First-principles data

| Formula | Space group | System | Theory | Remark | Result | observed |
|---|---|---|---|---|---|---|
| Mg3O8Pb5 | Imm2 | - | vdW-DF-C09 | doubtful: it relaxed to a cell whose proportions differ from the given one's by over 8% | average electron effective mass 0.49 m0 | - |
| O6SeW | P4cc | - | DFT (PBEsol) | - | volume per atom 12.5 Å³/atom | - |
| MgZnO2 | P3m1 | P3m1 order with 50% unlike pairs | r2SCAN0 | doubtful: it includes the strain energy of another functional's geometry | ΔE relative to the P3m1 ordered structure (33% unlike pairs) -1.962 meV atom⁻¹ | - |
| O10Ta3V | Amm2 | ε_biax = -1.6% in the (001) plane | r2SCAN meta-GGA | - | harmonic mean of the directional hole effective masses 2.084 m0; total energy per atom referenced to zero strain 4.746 meV atom⁻¹; average in-plane normal stress (+ tensile, − compressive) -2.953 GPa | - |
| cubic germanium telluride | - | - | B3PW91 | - | calculated lowest direct bandgap 1.060 eV | - |
| GeSiO4 | P2 | -1.5% uniaxial strain along [001] | r2SCAN meta-GGA | - | lattice parameter a 5.541 angstrom; unit-cell parameter b 4.969 angstrom; c-axis length 8.463 angstrom; density ρ 3.521 g/cc; average nearest-neighbor distance 1.651 angstrom; minimum first-shell distance around O 1.616 angstrom | - |
| cobalt aluminide | R-3m | - | DFT (PBEsol) | - | total magnetic moment per atom 0.31 μB/atom | - |
| MgZnSi2O6 | Cm | - | HSE06@PBE | - | calculated E_g 3.76 eV | - |
| B2InN3 | - | two-dimensional structure, uniaxially strained in-plane by +0.75%, normal to a shortest lattice vector | DFT-LDA | - | electron affinity (EA) 2.22 eV | - |
| Cd3HgTe4 | Pm | - | HSE06@PBE | - | calculated E_g 0.87 eV | Cd0.75Hg0.25Te (alloy, F-43m): optical gap 1.15 eV (film, electrodeposited as x = 0.72, annealed at 300 C with Hg loss, optical absorption) |
| rhombohedral antimony | - | at a pressure of 4 GPa | r2SCAN+SOC | doubtful | electronic density of states near the Fermi level (within about 0.2 eV) 0.141 states/eV per atom | - |
| HfO4Zr | I-4m2 | - | DFT (PBE) | doubtful | harmonic mean of the directional hole effective masses 1.160 m0 | - |
| GaInSb2 | P3m1 | at a pressure of 2 GPa | r2SCAN+D4 | - | volume per atom 30.5 Å³/atom | - |
| MnNbS4 | Amm2 | ε_biax = +1.6% in the (100) plane | DFT (PBE) | - | maximum atom-resolved spin moment 2.919 μ_B | - |
| Mo2ReS5Se | - | two-dimensional structure, +2% uniaxial strain along the shortest lattice vector, other dimensions fixed | DFT (PBE) | - | calculated E_g 0.00 eV | - |
| Ge2SSe | - | two-dimensional structure, biaxially strained in plane by +2% | rev-vdW-DF2 | - | electron affinity (EA) 3.60 eV | - |
| Nb4Ru8TaTi3 | P4mm | at a pressure of 4 GPa | LDA (VWN) | - | electronic density of states near the Fermi level (within about 0.4 eV) 0.770 states/eV per atom | - |
| N2TiW | P-6m2 | - | DFT (PBE) | - | volume per atom 10.0 Å³/atom | - |
| Sn3CO8 | C2 | - | DFT (PBEsol) | - | volume per atom 12.4 Å³/atom | - |
| BrGe2N | - | two-dimensional structure | SevenNet-l3i5 (machine-learned potential) | - | lowest zone-centre optic mode frequency (negative when imaginary) -34.01 1/cm | - |
| xenotime-type scandium phosphate | - | - | DFT-LDA | doubtful | harmonic mean of the directional hole effective masses 2.392 m0 | - |
| Be2STe3Zn2 | Cm | ε_biax = +3% in the (001) plane | HSE06@PBE | - | calculated lowest direct bandgap 1.952 eV | - |
| Ru3IrO8 | P2/m | +4.5% shear strain between [100] and [001] | MACE-MPA-0 (machine-learned potential) | - | total energy per atom referenced to zero strain 9.498 meV atom⁻¹; τ 6.296 GPa | - |
| hexagonal close-packed magnesium | - | - | DFT (PBEsol) | - | electronic density of states near the Fermi level (within about 0.2 eV) 0.375 states/eV per atom; mean magnitude of the group velocity on the Fermi surface 10.37 10⁵ m/s | - |